1. orthorhombic YMoN3 (yttrium molybdenum nitride) (Cmcm): GGA-PBEsol E_form -1.00 eV per atom
2. tetragonal InSn2Te4 (indium tin telluride) (I-42d), (110) surface, 7.4 Å film: WC N(E) within ~0.2 eV of E_F 0.392 states/eV per atom
3. rhombohedral KZrTe2 (potassium zirconium telluride) (R3m), (11-20) surface, 6.1 Å film: r²SCAN N(E) within ~0.2 eV of E_F 0.285 states/eV per atom
4. Zn2InPN4 (Pmn21), Zr substituting for In, 1 in 4: GGA-PBEsol (remark: doubtful: the moment doesn't fit the electron count, so bands are partly filled on this k-mesh) net spin magnetic moment per cell 0.531 Bohr magnetons, maximum local spin moment 0.185 Bohr magnetons
5. K4InCl5 (I4/m): HSE volume per atom 32.3 Å³ per atom
6. tetragonal SrAl2Te4 (strontium aluminum telluride) (I422): r²SCAN E_form -1.00 eV per atom
7. tetragonal Ta5VSn2 intermetallic (P-4m2), substitutional hafnium on the vanadium site, 1 in 4: HSE N(E) within ~0.4 eV of E_F 0.777 states/eV per atom
8. Mg2ScSbO6 (R3), neutral Sb vacancy, 40-atom cell: PBEsol+SOC net spin magnetic moment per cell 5 Bohr magnetons, maximum local spin moment 0.589 Bohr magnetons, magnitude of the largest atomic orbital magnetic moment 0.005 Bohr magnetons
9. TiV2C2 (R-3m): GGA-PBEsol E_form -0.70 eV per atom
10. tetragonal LaZr2Ir2 intermetallic (I4/mmm), neutral iridium self-interstitial, 25-atom cell, from the pure elements: vdW-DF-C09 (remark: doubtful: it includes the strain energy of another functional's geometry) defect formation enthalpy ΔH_f -0.34 eV
11. monoclinic Ag2H2OFI (P21), substitutional sulfur on the fluorine site, 1 in 4: HSE theoretical energy gap between occupied and unoccupied states 1.099 eV, net spin magnetic moment per cell 1 Bohr magnetons, maximum local spin moment 0.367 Bohr magnetons
12. trigonal HfVBr6 (hafnium vanadium bromide) (P-31m), neutral interstitial lithium, 24-atom cell, from the pure elements: MS0 (remark: doubtful: it includes the strain energy of another functional's geometry) defect formation enthalpy ΔH_f -1.21 eV
13. trigonal NiAgCu2In2 intermetallic (P3m1), (11-20) surface, 6.6 Å film: GGA-PBEsol (remark: doubtful: the cell's symmetry or starting geometry may have kept it from a lower structure) γ_surf 1.11 J m⁻²
14. rhombohedral Pt2Cu2Al intermetallic (R-3m), substitutional gold on the platinum site, 1 in 14: GGA-PBEsol N(E) within ~0.4 eV of E_F 0.562 states/eV per atom
15. orthorhombic SrZrCu10 intermetallic (Pmmm), neutral copper vacancy (site 4 of 5), 24-atom cell: r²SCAN average outward breathing displacement of the defect's nearest neighbours -0.013 Å, largest host-atom relaxation distance 0.145 Å
16. cubic Y4Ir7Ge6 (yttrium iridium germanide) (Im-3m), neutral iridium self-interstitial, 34-atom cell, from the pure elements: r²SCAN defect formation enthalpy ΔH_f 3.92 eV
17. SnTe (Pnma), sheet, 1 layer: r2SCAN+rVV10 ionization potential (IP) 4.22 eV
18. beta-tungsten monoboride, substitutional carbon on the boron site, 1 in 14: r2SCAN+SOC (remark: doubtful: it includes the strain energy of another functional's geometry) substitutional energy 2.95 eV
19. BaPdS2, (110) film, about 11 Å thick: HSEsol electron affinity (EA) 2.69 eV
20. delafossite ScCuO2 (R-3m), (11-20) surface, 4.8 Å film: r2SCAN+D3(BJ)-ATM γ_surf 1.46 J m⁻²
21. Zn8In8PO19 (R3m): GGA-PBEsol maximum local spin moment 0.292 Bohr magnetons
22. orthorhombic LaBaNO (Pca21), neutral lanthanum vacancy, 32-atom cell, from the pure elements: GGA-PBEsol defect formation enthalpy ΔH_f 7.63 eV
23. rhombohedral Mg2Ga intermetallic (R32), neutral magnesium vacancy (next to 4 Ga and 8 Mg), 24-atom cell, Ga-rich: GGA-PBEsol defect formation enthalpy ΔH_f 0.64 eV
24. trigonal Ba2H3Br (P-3m1): B1WC theoretical largest gap near E_F 3.088 eV, theoretical energy gap between occupied and unoccupied states 3.088 eV